oxygen at an interstitial site near the junction of orthorhombic-phase HfO2(100) and amorphous SiO2, 0.1 Å into the orthorhombic HfO2 from interface 1, bonded to 4 Hf at charge +1, bonded to 3 Hf at charge -2
functional: r2SCAN
remark: one site in one model; the defect moves or rebonds away from this site; the same calculation in HSE06 missed its lab check
transition level above valence band of orthorhombic HfO2 (+1/0): 0.82 eV